ordered MoS0.5Se1.5 (No. 12), freestanding sheet, 1 monolayer
functional: PBE+D3(BJ)
remark: doubtful
E_vac − E_CBM: 4.0 eV

hexagonal diamond Sn, (0001) surface plane, film thickness: 7.6 Å, termination: H
functional: vdW-DF-C09
E_vac − E_CBM: 4.5 eV